Ge substituting for Al in Zr5AlPb2 [C2/c] (1 in 4) was studied in DFT (PBEsol), where its substitution energy equals -1.16 eV.

V$_{\mathrm{Ti}}^{0}$ (next to 9 Ti and 5 Zn) in Zn$_2$RhTi$_3$ [P4mm] (24-atom host supercell, chemical potentials taken from the elemental phases) was studied in r2SCAN meta-GGA, where its energy of formation equals 2.91 eV.

Within HSE06+D3, a sheet of InGaSe2 [Imm2] (2 layers) is found to have a theoretical bandgap of 2.04 eV.

Within r2SCAN meta-GGA, Au substituting for Zn in Sr2NiZn2P3 [P63/mmc] (1 in 12) is found to have a substitution energy of 1.13 eV.

the (10$\bar{1}$0) Co$_2$CdF$_6$ surface [P$\bar{3}$1m] (9.0 Å thick) was studied in HSE06 hybrid DFT, where its theoretical bandgap equals 3.92 eV.

Within DFT-LDA, the (110) strontium mononitride surface [C2/m] (9.0 Å thick) (remark: doubtful: it includes the strain energy of another functional's geometry) is found to have a γ$_{surf}$ of 0.87 J/m2.

Ti5CrN6 [C2/m] was studied in r2SCAN meta-GGA (remark: not the ground state; doubtful), where its G$_{VRH}$ equals 194.0 GPa, its Hill Young's modulus E$_H$ equals 475.7 GPa, its Poisson's ratio (Voigt–Reuss–Hill average) equals 0.226, its polycrystalline longitudinal sound velocity equals 9.955 km s⁻¹, its transverse wave speed c$_T$ in a polycrystalline solid equals 5.923 km s⁻¹ and its Debye temperature from elastic wave velocities equals 925.3 K.

Ag6BiPSe8 [F-43m] was studied in PET-OMAD-S (machine-learned potential), where its bulk modulus K equals 50 GPa.